Simulation summary

DFT-r2SCAN predicts that CaF2-type Ga<sub>2</sub>Pt (uniaxial strain ∥ [001]: +1%) (remark: without LO-TO splitting) has a top optical phonon of 169 cm-1.

DFT-HSE06 gives full-Heusler AuBa<sub>2</sub>Sb a lattice constant a of 8.276 Å, a density of 6.953 g/cm³ and a mean distance to the nearest neighbour of 3.584 Å.